In2TeCl (space group Pmmn) was studied in r2SCAN+rVV10, where its volume equals 30.1 Å³/atom.

La2Ag3AuSn4 (space group P-4m2) was studied in r2SCAN, where its volume equals 24.6 Å³/atom.